Computed values

[transition-state theory on r2SCAN+rVV10] a-SiO2 (4.1 OH/nm²), reaction O-H* + Ru(EtCp)2 → O-Ru(EtCp)* + EtCpH (Ru(EtCp)2 = bis(ethylcyclopentadienyl)ruthenium) at a full inhibitor layer of 1,2,4-triazole (bound by triazole + OH* → C2H2N3* + H2O; 3.4 per nm²), less one molecule per cell,, A = 1.45 nm², P = 10 Pa (remark: not checked against measurements; one patch of a glass that a learned potential made; the slab has a lower form; with estimated vibrations): log10 of the net turnover frequency in s⁻¹ at 150 °C, neglecting competing reactions = -19.6, log10 of the net turnover frequency in s⁻¹ at 250 °C, neglecting competing reactions = -16.5, log10 of the net turnover frequency in s⁻¹ at 350 °C, neglecting competing reactions = -14.4